* GeH(SiH3)2-GeH3 + H2O2 reaction in water (Ge-Ge bond oxidation, SiGe cluster model), 3 further explicit waters, etchant at 1 mol/L, one-step oxidation: ωB97M-V/SMD//B3LYP-D4 (remark: this method missed its lab check) reactant complex (RC) electronic energy relative to infinitely separated reactants -25.2 kJ mol⁻¹, relative electronic energy of the product complex (separated reactants set to zero) -368.6 kJ mol⁻¹
* substitutional N on the O site in amorphous In-Zn-O (In:Zn = 5:1), charge -1, as a nitride ion, with N bonded to Zn at 1.88 Å, Zn at 1.91 Å, In at 2.08 Å, In at 2.25 Å: r²SCAN (remark: a learned potential made the glass; in a larger cell the conduction band may take its electrons) ω_max of the defect (harmonic, host fixed) 664 cm^-1, Bader effective charge of that N -1.50 e
* Si0.5Ge0.5(100)-2×1 capped with one F per dimer atom, etch step H(g) → H (on its neighbour Si), with the surface's Ge-Si parted (the first reaction of H• near the Ge-Si back bond of (*Si)2(*SiF)GeF), at a site where one Si atom starts bonded to Si at 2.35, Ge at 2.39, Ge at 2.40, Ge at 2.40 Å, 1.22 nm² cell: RPBE//r2SCAN+rVV10 (remark: not checked against measurements; one random arrangement of the alloy) ΔE from the separated reactants to the product -1.13 eV
* α-quartz SiO2 (space group P3221), Al on Si's site next to B on Si's site, charge -1, spin 1/2, about C1 symmetry, nucleus: O with 1 B at 1.44 Å and 1 Si at 1.60 Å, 2.3 Å from the atom with the most spin: HSE (remark: HSE06, which gave the structure, may spread the hole too far) integrated p spin density inside the atomic PAW sphere 0.067 electrons